PET-OMat-S (machine-learned potential) predicts that Ru3V2 [I4/mmm, No. 139] has a shear modulus (Hill average) of 90.12 GPa, a Young's modulus (Hill average) of 239.2 GPa, an elastic constant C11 of 366.3 GPa, an elastic constant C12 of 173.5 GPa, an elastic constant C13 of 169.4 GPa and an elastic constant C33 of 323.8 GPa.

PBEsol predicts that Rb4SeTe [R-3m, No. 166] (-3.6% (11-20) biaxial strain, out-of-plane dimension fixed) has an energy relative to the unstrained cell of 12.87 meV/atom and a mean in-plane stress, positive in tension of -1.350 GPa.

GFN1-xTB (tight binding) predicts that Ga4As3P [Amm2, No. 38] has a highest zone-centre vibration of the computed cell of 313.9 cm⁻¹ and an energy of mixing from GaAs and GaP in the P42/mnm structure of -12.28 meV/atom.

SG4 gives HgHI [P1, No. 1] a mean electron mass of 0.43 m_e.